Simulation summary

Zn2SrK2S4(010) surface (C2/m, #12), slab thickness = 6.0 Å; PBEsol; electron affinity χ: 1.05 eV
fluorite CaF2, niobium on the calcium site (Nb_Ca), 1 of 8 replaced; r²SCAN (remark: doubtful: the run may have ended in a false, metastable or unconverged electronic or spin state); energy of substitution: 7.20 eV
ordered RuGe0.5Sn0.5(110) surface (P4/mmm, #123), slab thickness = 8.7 Å; PBEsol; E_surf: 1.37 J m⁻²
SrPtCuAl5 (Imm2); SevenNet-0 (machine-learned potential); enthalpy of formation: -0.55 eV/atom
V3W (Fm-3m), (110) surface, 10.6 Å film; r²SCAN; D(E) averaged from about 0.2 eV below to about 0.2 eV above EF: 1.237 states/eV per atom
PdCuGaO4 (Imma), neutral Ga vacancy, 28-atom cell; LDA (remark: doubtful: the moment doesn't fit the electron count, so bands are partly filled on this k-mesh); total magnetization of the cell: 1.952 μ_B; maximum local spin moment: 0.386 μ_B
Mg3ZnGa4 (P-1), neutral O interstitial, 32-atom cell, from the pure elements; SevenNet-l3i5 (machine-learned potential); E_f: -3.65 eV
InAg2(001) surface (I4_1/amd, #141), slab thickness = 12.6 Å; PBEsol; calculated bandgap energy: 0.00 eV